According to PBEsol, Sr₂HfTiO₆ (Pmm2, #25) (remark: doubtful: it includes the strain energy of another functional's geometry) has a formation energy of -3.3 eV per atom. According to PBE, Sr₂ZrSnO₆ (I4/m, #87) (biaxially strained by +2% in the (110) plane) (remark: doubtful) has a hole mass (harmonic mean over directions) of 2.112 m_e.